Ta₂Sn in Pnma, element: Sn by a learned potential, harmonic, on a structure that the potential relaxed and DFT didn't → wavenumber of the lowest-lying q = 0 optical phonon computed with an ML potential (negative for an unstable mode) 75 cm-1, highest Γ-point phonon frequency without LO-TO splitting (machine-learning potential) 206 cm-1, phonon ω_min over cell-doubling q (ML potential, < 0 if imaginary) 40 cm-1, MLIP minimum phonon frequency ω_min (negative if imaginary, otherwise 0) 0 cm-1, highest phonon wavenumber calculated with a machine-learning force field 211 cm-1, average vibrational frequency calculated with a machine-learned force field 140 cm-1
BeVO₂(PO₄) in P1 by a learned potential, harmonic, on a structure that the potential relaxed and DFT didn't → wavenumber of the lowest-lying q = 0 optical phonon computed with an ML potential (negative for an unstable mode) 91 cm-1, highest Γ-point phonon frequency without LO-TO splitting (machine-learning potential) 1174 cm-1, phonon ω_min over cell-doubling q (ML potential, < 0 if imaginary) 45 cm-1, MLIP minimum phonon frequency ω_min (negative if imaginary, otherwise 0) 0 cm-1, highest phonon wavenumber calculated with a machine-learning force field 1264 cm-1, average vibrational frequency calculated with a machine-learned force field 529 cm-1